Calculated properties

With DD-PBE0 on HSE06 geometries, we obtain for a carbon–cobalt defect pair (C_Si–Co_i) in diamond cubic silicon (charge 0, spin 1/2, about C2v symmetry, nucleus: Si with 1 C at 1.99 Å, 1 Co at 2.37 Å and 3 Si at 2.44 to 2.46 Å, 2.37 Å from the atom with the most spin, mean of 2 alike) an integrated spin magnetization in the atom's Voronoi volume of 0.017 electrons.
With DD-PBE0 on HSE06 geometries, we obtain for a vacancy–vacancy defect pair (Va_O–Va_O) in monoclinic hafnium oxide (space group P2_1/c, no. 14) (charge +1, spin 1/2, on the O site with 4 Hf at a mean 2.20 Å and the O site with 3 Hf at a mean 2.08 Å, about C1 symmetry, nucleus: Hf with 6 O at 2.03 to 2.22 Å, with the most spin) an integrated spin magnetization in the atom's Voronoi volume of 0.226 electrons.
Calculations on a fluorine–vacancy defect pair (F_C–Va_Si) in 4H-silicon carbide (4H polytype, charge +1, spin 1, on the hexagonal site of Si and the quasi-cubic site of C, about Cs symmetry, nucleus: C with 3 Si at 1.83 Å, with the most spin, mean of 3 alike) with r2SCAN on HSE06 geometries yield an integrated spin magnetization in the atom's Voronoi volume of 0.531 electrons.